DFT results

AsGa2P in R3m, R3m-ordered, unlike-pair fraction 12%
functional: GFN1-xTB (tight binding)
total energy minus that of the R3m configuration in which 25% of pairs are unlike: -0.185 meV/atom

Al2B2GaN5 in R3m, R3m-ordered, unlike-pair fraction 0%
functional: GGA-PBEsol
total energy minus that of the R3m configuration in which 25% of pairs are unlike: -9.679 meV/atom